[MS-PBEl] TiMoC (11-20) surface (No. 160), slab thickness = 6.0 Å (remark: doubtful: it includes the strain energy of another functional's geometry): surface energy = 3.15 J/m²
[DFT-r2SCAN] InGa3Sb4 (R3m), neutral In vacancy (site 2 of 2), 48-atom cell: theoretical gap between filled and empty levels = 0.000 eV